Calculated properties

Within r2SCAN ΔSCF on r2SCAN+rVV10 geometries, a surface Ta atom (bonded to 3 N, and to O and Mo of the adsorbate; level with the adsorbate-free surface's top heavy atom; one of 2 alike) beside reacted MoO2Cl2 (split into ClMo (on Ta), 2 × O (on Ta) and Cl (on Ta)) on bare θ-TaN(0001), ending in Ta (θ = 1.12 nm⁻²) (remark: its lab check passed, but had no case like this; the surface is metastable, as it has a lower form; other products may be lower) is found to have a ΔBE(Ta 4f7/2) vs. the substrate peak of -0.80 eV, a Ta 4f7/2 XPS shift due to initial-state effects, measured from the substrate's own peak of -0.59 eV and a final-state contribution to the Ta 4f7/2 core-level shift relative to the substrate peak of -0.21 eV.
A Ta atom (in F4Ta; bonded to 4 F, and to Si of the surface) of reacted TaF5 (split into F4Ta (on Si) and F (on Si)) on bare NiSi(010), in the setting Pnma, whose b is the shortest axis (coverage 0.89 per nm²) was studied in r2SCAN ΔSCF on r2SCAN+rVV10 geometries (remark: not checked against measurements; the thin slab distorts; the surface is metastable, as it has a lower form; other products may be lower; less sure for a transition metal in a compound), where its work-function-corrected Ta 4f7/2 binding energy shift vs. Ta with 5 bonded F neighbours in TaF$_5$ vapour (Φ of the adsorbate-free surface added) equals -5.85 eV, its Ta 4f7/2 binding-energy shift excluding final-state relaxation, with the pre-adsorption surface work function added (reference: Ta bonded to 5 F in gas-phase TaF$_5$) equals -1.21 eV and its final-state (FS) term of the Ta 4f7/2 CLS (ref. Ta bound to 5 F in TaF$_5$ gas, adsorbate-free surface WF added) equals -4.64 eV.